Computed values

crystal	case	theory	remark	Gibbs energy of the product complex relative to the separated reactants (25 °C) [kJ/mol]
aqueous-phase Si-N cleavage by HF + AcOH in Si(OH)$_{3}$-N(SiH$_{3}$)$_{2}$ (SiN cluster model)	microsolvated by 3 additional H2O, c(preassociated etchant) = 1 mol/L, associative path	ωB97M-V/C-PCM//B3LYP-D4	this method missed its lab check	-19.9
aqueous cleavage of the Si-Si bond of SiH(OH)-SiH2 in the ring SiH(OH)(SiH2)4 (a cluster model of amorphous silicon) by F⁻	associative attack at 1 molar etchant, with 3 more water molecules included explicitly	r2SCAN-D4/SMD//B3LYP-D4	this method missed its lab check	-63.9
rupture of the Si–N bond of Si(OH)$_{3}$-N(SiH$_{3}$)$_{2}$ (a molecular model of silicon nitride) by the HF$_{2}$⁻ anion together with the NH$_{4}$⁺ cation in water	microsolvated by 3 additional H2O, c(preassociated etchant) = 1 mol/L, associative path	LC-ωPBE-D3(BJ)/SMD//B3LYP-D4	this method missed its lab check	-14.1
aqueous reaction Si(OH)$_{3}$-N(SiH$_{3}$)$_{2}$ + H$_{2}$PO$_{4}$⁻ (Si–N scission, SiN_x cluster model)	associative attack at 1 molar etchant, with 3 more water molecules included explicitly	ωB97M-V/C-PCM//B3LYP-D4	this method missed its lab check	-21.0
Si–Si cleavage step in silicon wet etching by aqueous OH⁻ with N(CH$_{3}$)$_{4}$⁺ (cluster model Si(SiH$_{3}$)$_{2}$(OH)-SiH$_{3}$)	microsolvated by 3 additional H2O, c(preassociated etchant) = 1 mol/L, associative path	ωB97M-V/SMD//B3LYP-D4	this method missed its lab check	-101.9
H$_{2}$SO$_{4}$ attack on a Si(OH)$_{2}$F-OSiH$_{3}$ cluster representing SiO$_{2}$ with Si–O bond rupture in aqueous medium	microsolvated by 3 additional H2O, c(preassociated etchant) = 1 mol/L, associative path	LC-ωPBE-D3(BJ)/SMD//B3LYP-D4	this method missed its lab check	47.4
aqueous cleavage of the Si-O bond of SiF3-OB(OH)3⁻ (a cluster model of borosilicate glass) by water	in neat water with 3 additional explicit waters, associative route	ωB97M-V/C-PCM//B3LYP-D4	this method missed its lab check	-4.8
H$_{2}$O$_{2}$-induced oxidation in water of the Ge–Si linkage in a Ge(SiH$_{3}$)$_{2}$(OH)–SiH$_{3}$ cluster representing SiGe	stepwise oxidation mechanism, 3 additional explicit waters, etchant concentration 1 mol/L	ωB97M-V/SMD//B3LYP-D4	this method missed its lab check	-424.0
H$_{2}$O$_{2}$-induced oxidation in water of the In–P linkage in an InCl$_{2}$(H$_{2}$O)–PH$_{2}$ cluster representing InP	stepwise oxidation mechanism, 3 additional explicit waters, etchant concentration 1 mol/L	PBE0-D3(BJ)/SMD//B3LYP-D4	this method missed its lab check; includes the metal's uptake of water; the metal may hold too few waters	-306.6
HF$_{2}$⁻-mediated Al–N bond breaking with NH$_{4}$⁺ participation in the AlN model compound Al(OH)$_{2}$(H$_{2}$O)-NHAl(OH)$_{2}$(H$_{2}$O) in water	microsolvated by 3 additional H2O, c(preassociated etchant) = 1 mol/L, entering ligand first adds to the metal center	ωB97M-V/C-PCM//B3LYP-D4	this method missed its lab check; includes the metal's uptake of water; the metal may hold too few waters; forms with a further bridge, which can be much lower, were left out	-116.1
HCl attack on a Si(OSiH$_{3}$)F$_{2}$-OSiH$_{3}$ cluster representing SiO$_{2}$ with Si–O bond rupture in aqueous medium	microsolvated by 3 additional H2O, c(preassociated etchant) = 1 mol/L, associative path	PBE0-D3(BJ)/SMD//B3LYP-D4	this method missed its lab check	69.1
the aqueous cleavage of the Si-N bond of Si(NH2)2F-NHSiH3 (a cluster model of silicon nitride) by F⁻ with NH4⁺	3 further explicit waters, etchant at 1 mol/L, its parts already together, associative path	PBE0-D3(BJ)/SMD//B3LYP-D4	this method missed its lab check	-58.1